Q: What does B1WC give for tin silicide (SnSi3) (space group Pmmn, no. 59) (-0.75% biaxial strain in the (010) plane)?
A: The calculated E_g^dir is 1.113 eV, the E_strain is 1.547 meV per atom and the mean in-plane normal stress in the tension-positive convention is -1.311 GPa.

Task: estimate the r²SCAN+D3(BJ)-ATM result for cadmium vanadium oxide (CdV2O6) (space group Amm2, no. 38).
Answer: formation enthalpy -2.2 eV per atom

Q: What does DFT-HSE06 give for the Ta-Mo compound Ta5Mo3 (space group Pmm2, no. 25)?
A: The V/N is 17 Å^3/atom.

Task: estimate the PET-MAD-S 1.6+D3(BJ) (machine-learned potential) result for MgZn2Cl6 (space group C2/m).
Answer: frequency of the highest optical mode at Γ in the computed cell 336.5 cm⁻¹